Simulation summary

compound  symmetry  system  functional  remark  result
the transition state of the gas-phase protolysis Nb(OH)2F3 + H2O → Nb(OH)3F2 + HF  -  singlet path  ωB97X-D3(BJ)  -  Nb-F distance (breaking bond) 2.37 Å; Nb-F Mayer bond order (breaking bond) 0.31; H-O distance (breaking bond) 1.43 Å; H-O Mayer bond order (breaking bond) 0.25; Nb-O distance (forming bond) 2.03 Å; Nb-O Mayer bond order (forming bond) 0.75
amorphous oxide of In and Ga in the atomic ratio 1:2  -  O atom (bonded to 3 Ga; 3.10 Å from the defect) at interstitial H (charge -1; as H on metal; nearest metals In at 1.8 Å, Ga at 2.3 Å, Ga at 2.5 Å, In at 3.0 Å and In at 3.1 Å)  DFT (r2SCAN)  not checked against measurements; a learned potential made the glass; usually not the lowest form at this charge; without the cell's charged background, about 0.2 eV higher per unit of positive charge; with the core hole its sign may differ  initial-state O 1s binding-energy shift (relative to its element's mean in the defect-free film) 0.20 eV; initial-state O 1s binding-energy shift (relative to the same atom without the defect) -0.08 eV
exchange reaction SnHCl(g) + SiH4(g) → SnH2(g) + SiH3Cl(g)  -  -  transition-state theory with Eckart tunneling on ωB97M-V//ωB97X-D3(BJ)  not checked against measurements  log10 of the reaction probability per collision (100 °C, high-pressure limit) -13.8; log10 of the reaction probability per collision (200 °C, high-pressure limit) -11.7; log10 of the reaction probability per collision (300 °C, high-pressure limit) -10.2; log10 of the reaction probability per collision (400 °C, high-pressure limit) -9.2
single aluminum adatom at a close-packed step of W(110)  -  -  transition-state theory on r2SCAN+rVV10  this method missed its lab check on barriers; the slab's magnetism may be an artefact  rate per path of hopping along the step's foot (25 °C) 2000 s⁻¹; rate per path of hopping along the step's foot (100 °C) 150000 s⁻¹; rate per path of hopping along the step's foot (250 °C) 2.2e+07 s⁻¹; rate per path of hopping along the step's foot (400 °C) 3.4e+08 s⁻¹
SiO2-on-Si(001) system compressed by 1.5% along both in-plane axes  -  O atom (bonded to 2 Si at 1.59 Å with an angle of 164°; 5.7 Å from the defect's centre; 5.9 Å into the amorphous SiO2 from the other interface) at interstitial H (charge +1; 4.8 Å into the amorphous SiO2 from the interface) in a stack  r2SCAN ΔSCF on HSE06 geometries  atoms' shifts narrowly missed their lab check; one small model of the interface  core-level O 1s binding-energy shift (relative to the mean line inside the amorphous SiO2 without the defect) 0.49 eV
corundum (aluminium oxide)  -  substitutional In on the Al site (In_Al), in its lowest form at each charge  DD-r2SCAN  the supercell may bias an open shell's anisotropy; not checked against measurements  slope of the formation energy with tensile biaxial strain in the (001) plane (charge +1, Fermi level at the valence band top) -268 meV/%; slope of the formation energy with tensile strain under uniaxial stress along [100] (charge +1, Fermi level at the valence band top, minimum over orientations) -99 meV/%; slope of the formation energy with tensile strain under uniaxial stress along [100] (charge +1, Fermi level at the valence band top, maximum over orientations) -86 meV/%
4H-SiC  P63mc  Cl on C's site next to P on Si's site, 4H polytype, charge +2, Cs symmetry, local vibrational mode: the highest of 3, mostly of atoms other than the defect's P, in a phonon gap  DFT (r2SCAN)  -  share of the mode's kinetic energy (on a C 1.80 Å from the defect's P) 0.67; share of the mode's kinetic energy (on the defect's P) 0.03
amorphous oxide of In and Ga in the atomic ratio 1:5  -  defect-free  r2SCAN with semicore states  such values missed their lab check; a learned potential made the glass  mean size of the quadrupole coupling C_Q of ¹⁷O (mean over 8 quenched samples) 4.94 MHz; mean size of the quadrupole coupling C_Q of ¹⁷O (lowest of 8 quenched samples) 4.79 MHz; mean size of the quadrupole coupling C_Q of ¹⁷O (highest of 8 quenched samples) 5.25 MHz; scatter (1σ) of the mean size of the quadrupole coupling C_Q of ¹⁷O (over 8 quenched samples) 0.18 MHz; mean size of the quadrupole coupling C_Q of ⁷¹Ga (mean over 8 quenched samples) 18.3 MHz; mean size of the quadrupole coupling C_Q of ⁷¹Ga (lowest of 8 quenched samples) 17.1 MHz